According to DFT-HSE06, a regular Si atom (as a self-trapping site) near the interface of HfO2/SiO2 on Si(001) (0.2 Å into the amorphous HfO2 from interface 2, the first interface of SiO2 with HfO2, at a site bonded to 4 O, Fermi level at the VBM of Si) (remark: one site in one model; not checked against measurements) has an E_f(0) vs. as-built neutral site of 0.00 eV.